Simulation summary

Task: estimate the rVV10 result for rhombohedral Zr3TaTe8 [R-3m].
Answer: elastic constant C33 42.64 GPa, elastic constant C44 5.13 GPa and Poisson's ratio (Hill average) 0.305

Q: What does vdW-DF3-opt1 give for monoclinic Rb2SnZn2Te4 [C2/m] (remark: doubtful: it includes the strain energy of another functional's geometry)?
A: The formation energy is -0.63 eV/atom.

Q: What does r²SCAN give for a neutral Al-on-Mo antisite (Al_Mo) (14-fold site) in rhombohedral TiNb2Mo4Al [R-3m] (32-atom simulation cell, with respect to the elemental phases)?
A: The formation energy is -0.64 eV.

Task: estimate the r²SCAN+rVV10 result for the (100) surface plane of tetragonal Zr2Si [I4/mmm] (3.9 Å thick film).
Answer: surface energy 2.05 J/m2

Q: What does r²SCAN+rVV10 give for hexagonal YNiZn4 [P-6m2]?
A: The formation energy is -0.38 eV/atom.

Q: What does HISS give for the (10-10) surface plane of hexagonal La6AlTe2 [P-62m] (22.4 Å thick film)?
A: The calculated band gap is 0.00 eV.

Task: estimate the r²SCAN+rVV10 result for monoclinic PdPt2NiS8 [C2/m] (remark: doubtful: it includes the strain energy of another functional's geometry).
Answer: energy of mixing from Pt3NiS8 and Pd3NiS8 in the R-3m structure -0.252 meV/atom

Task: estimate the r²SCAN+D3(BJ) result for substitutional Sn on the Ga site (Sn_Ga) (site 3 of 3) in rhombohedral Ga7P6As [R3] (substituted fraction x = 1/14).
Answer: substitution energy 2.14 eV

Task: estimate the PET-OMat-S (machine-learned potential) result for substitutional P on the Te site (P_Te) (next to 2 Hg and 2 Mg) in monoclinic ordered Mg0.4Cd0.4Hg0.2Te [Cm] (substituted fraction x = 1/15).
Answer: substitution energy 1.03 eV

Q: What does PBEsol give for the (11-20) surface plane of hexagonal ScPtNiGa [P-6m2] (8.3 Å thick film)?
A: The surface energy is 1.69 J/m2.

Task: estimate the PET-OMat-S (machine-learned potential) result for cubic Co4AgSe8 [F-43m].
Answer: shear modulus (Hill average) 14.87 GPa, Young's modulus (Hill average) 40.88 GPa, elastic constant C11 74.07 GPa, elastic constant C12 44.67 GPa, elastic constant C44 14.98 GPa and Poisson's ratio (Hill average) 0.375

Q: What does PBEsol+DMFT give for orthorhombic Co2C [Pnnm]?
A: The largest lasting moment of a d shell in the paramagnet is 0.209 μB, the largest instantaneous moment of a d shell is 1.445 μB and the mass enhancement of the quasiparticles is 1.548.

Task: estimate the HSE12 result for the (110) surface plane of tetragonal HfTa5Mo4 [P4/mmm] (6.8 Å thick film).
Answer: density of states within about 0.2 eV of the Fermi level 0.687 states/eV per atom

Task: estimate the MACE-MPA-0 (machine-learned potential) result for tetragonal V2Fe2PtNi3 [I4mm].
Answer: volume 12.3 Å³/atom

Q: What does r²SCAN give for substitutional Na on the Hf site (Na_Hf) in tetragonal Hf2Ge [I4/mcm] (substituted fraction x = 1/16)?
A: The substitution energy is 3.32 eV.

Task: estimate the PET-OMat-S (machine-learned potential) result for powellite (CaMoO4).
Answer: elastic constant C44 29.04 GPa, Poisson's ratio (Hill average) 0.309, longitudinal speed of sound in a polycrystal 5.293 km/s, transverse speed of sound in a polycrystal 2.784 km/s and elastic Debye temperature 389.9 K
Measurements on it find a C44 of 36.9 GPa (tetragonal 4/m, single crystal), a Poisson's ratio of 0.29, a longitudinal speed of sound of 5.634 km/s (293 K, Hill average from single-crystal elastic constants), a transverse speed of sound of 3.06 km/s (293 K, Hill average from single-crystal elastic constants) and a Debye temperature of 432.8 K (298 K, from elastic constants, Hill average from single-crystal elastic constants, ultrasonic pulse).